Calculated properties

rhombohedral perovskite LaCuO₃ / PBEsol+DMFT / max. long-lived d moment (PM state): 0.117 μ_B / instantaneous d-shell moment (maximum over sites): 0.941 μ_B
Mn4C in Pm-3m, neutral Mn vacancy (12-fold site), 40-atom cell / PBEsol+DMFT / max. long-lived d moment (PM state): 3.797 μ_B / instantaneous d-shell moment (maximum over sites): 3.917 μ_B
Ta3Nb2Fe in Cmmm, (010) surface, 13.5 Å film / PBEsol+DMFT / max. long-lived d moment (PM state): 0.613 μ_B / instantaneous d-shell moment (maximum over sites): 1.923 μ_B / mass enhancement factor: 1.255
YRhPO in P4/nmm, (100) surface, 5.9 Å film / PBEsol+DMFT / max. long-lived d moment (PM state): 0.107 μ_B / instantaneous d-shell moment (maximum over sites): 1.211 μ_B / mass enhancement factor: 1.072
Ti₄In, film with its surfaces parallel to the (010) planes, thickness ≈ 8 Å, indexed as {001} in the underlying tetragonal cell / PBEsol+DMFT / max. long-lived d moment (PM state): 0.501 μ_B / instantaneous d-shell moment (maximum over sites): 1.774 μ_B / mass enhancement factor: 1.326
Heusler FeCo₂Ge, As-on-Co substitution, 1 of 16 replaced / PBEsol+DMFT / max. long-lived d moment (PM state): 2.557 μ_B / instantaneous d-shell moment (maximum over sites): 2.748 μ_B
Co₂PtNi in P4/mmm, no. 123, neutral Co on the Ni site, supercell of 32 atoms / PBEsol+DMFT / max. long-lived d moment (PM state): 1.177 μ_B / instantaneous d-shell moment (maximum over sites): 1.744 μ_B
FeCo₂Al₃ in P4/mmm, no. 123, (110)-oriented surface, d_slab = 6.0 Å / PBEsol+DMFT / max. long-lived d moment (PM state): 1.595 μ_B / instantaneous d-shell moment (maximum over sites): 2.154 μ_B / mass enhancement factor: 3.268
YMnNiGe₂ in I4̄m2, no. 119, (100)-oriented surface, d_slab = 4.0 Å / PBEsol+DMFT / max. long-lived d moment (PM state): 3.723 μ_B / instantaneous d-shell moment (maximum over sites): 3.830 μ_B
FeGaGe in Fddd, no. 70, Sn-on-Ge substitution, x_Sn = 25% / PBEsol+DMFT / max. long-lived d moment (PM state): 1.024 μ_B / instantaneous d-shell moment (maximum over sites): 1.934 μ_B
ordered Hf₀.₅Zr₀.₅VSe₄ in C2/m, no. 12, two-dimensional crystal, 1L / PBEsol+DMFT / max. long-lived d moment (PM state): 1.098 μ_B / instantaneous d-shell moment (maximum over sites): 2.014 μ_B / mass enhancement factor: 1.967
Fe₂IrRh₆ in C2/m, no. 12, (100)-oriented surface, d_slab = 12.4 Å / PBEsol+DMFT / max. long-lived d moment (PM state): 2.731 μ_B / instantaneous d-shell moment (maximum over sites): 2.935 μ_B
Ta5Ru6Pt in Immm / PBEsol+DMFT / max. long-lived d moment (PM state): 0.082 μ_B / instantaneous d-shell moment (maximum over sites): 1.502 μ_B / mass enhancement factor: 1.074
YNiAs in Cmcm, no. 63 / PBEsol+DMFT / max. long-lived d moment (PM state): 0.042 μ_B / instantaneous d-shell moment (maximum over sites): 0.963 μ_B / mass enhancement factor: 1.079
Ti₄CoBi₂ in I4/mcm, no. 140 / PBEsol+DMFT / max. long-lived d moment (PM state): 0.209 μ_B / instantaneous d-shell moment (maximum over sites): 1.668 μ_B / mass enhancement factor: 1.285
ordered HfZrMo₀.₅W₀.₅Ir in P4̄m2, no. 115 / PBEsol+DMFT / max. long-lived d moment (PM state): 0.195 μ_B / instantaneous d-shell moment (maximum over sites): 1.690 μ_B / mass enhancement factor: 1.042
Cr₄Fe in I4/m, no. 87 / PBEsol+DMFT / max. long-lived d moment (PM state): 0.959 μ_B / instantaneous d-shell moment (maximum over sites): 1.995 μ_B / mass enhancement factor: 1.694
LuCu₂O₄ in I4₁/a, no. 88, Hg-on-Cu substitution, 1 of 8 replaced / PBEsol+DMFT (remark: doubtful: the cells may differ in a second way, such as a distortion that only some of them made, so their differences needn't come from the stated change) / max. long-lived d moment (PM state): 0.453 μ_B
Ta2TiO6 in P42/mnm / PBEsol+DMFT / max. long-lived d moment (PM state): 1.774 μ_B / instantaneous d-shell moment (maximum over sites): 1.997 μ_B
RbMgCrF₆ in P312, no. 149, (112̄0)-oriented surface, d_slab = 10.5 Å / PBEsol+DMFT / max. long-lived d moment (PM state): 2.930 μ_B / instantaneous d-shell moment (maximum over sites): 3.011 μ_B
MoP₂ in P2₁, no. 4 / PBEsol+DMFT / max. long-lived d moment (PM state): 0.000 μ_B / instantaneous d-shell moment (maximum over sites): 1.706 μ_B / mass enhancement factor: 1.084
LiMnO₂ in Fddd, no. 70, Ag-on-Li substitution, 1 of 8 replaced / PBEsol+DMFT / max. long-lived d moment (PM state): 3.903 μ_B / instantaneous d-shell moment (maximum over sites): 3.989 μ_B
cotunnite HfO₂, Cu-on-Hf substitution, 1 of 16 replaced / PBEsol+DMFT / max. long-lived d moment (PM state): 0.036 μ_B / instantaneous d-shell moment (maximum over sites): 0.241 μ_B
open-framework Si (Si24) in Cmcm, Nb substituting for Si (site 2 of 3), 1 in 36 / PBEsol+DMFT / max. long-lived d moment (PM state): 0.933 μ_B / instantaneous d-shell moment (maximum over sites): 1.864 μ_B
Mg14MnGa in P-6m2, neutral Mn-on-Mg antisite (next to 12 Mg), 48-atom cell / PBEsol+DMFT / max. long-lived d moment (PM state): 3.394 μ_B / instantaneous d-shell moment (maximum over sites): 3.498 μ_B
Ta₂Pt₉Ni in P4/mmm, no. 123 / PBEsol+DMFT / max. long-lived d moment (PM state): 0.840 μ_B / instantaneous d-shell moment (maximum over sites): 1.045 μ_B
Ti₂CrCo in Fm3̄m, no. 225 / PBEsol+DMFT / max. long-lived d moment (PM state): 0.861 μ_B / instantaneous d-shell moment (maximum over sites): 2.105 μ_B
W₃VS₇Se in Pm, no. 6, neutral S vacancy defect (site 4 of 7), supercell of 24 atoms / PBEsol+DMFT / max. long-lived d moment (PM state): 0.271 μ_B / instantaneous d-shell moment (maximum over sites): 1.802 μ_B
Cs2CuMnCl6 in I4/mmm / PBEsol+DMFT / max. long-lived d moment (PM state): 4.146 μ_B / instantaneous d-shell moment (maximum over sites): 4.220 μ_B
Mo₂C in R3̄m, no. 166 / PBEsol+DMFT / max. long-lived d moment (PM state): 0.086 μ_B / instantaneous d-shell moment (maximum over sites): 1.746 μ_B / mass enhancement factor: 1.099
FeF3 in I41/amd / PBEsol+DMFT / max. long-lived d moment (PM state): 4.799 μ_B / instantaneous d-shell moment (maximum over sites): 4.817 μ_B
Ca₂VO₃ in C2/m, no. 12, Cr-on-vanadium substitution, 1 of 8 replaced / PBEsol+DMFT / max. long-lived d moment (PM state): 3.894 μ_B / instantaneous d-shell moment (maximum over sites): 3.937 μ_B